DFT results

Crystal & Case & Functional & Remark & Segregation energy of Ce from the film's middle, negative if favorable [eV per Ce] \\
\hline
M-phase (P21/c) ZrO₂ (001) film with 6 layers of metal ions and vacuum on both sides & 2×1 cell with bare faces: 1 Ce substituted for Zr, 54 Å² cell, dopant layer = 2nd cation layer from the surface & LDA on r2SCAN+rVV10 geometries & the same calculation in r2SCAN+rVV10 missed its lab check & -0.341 \\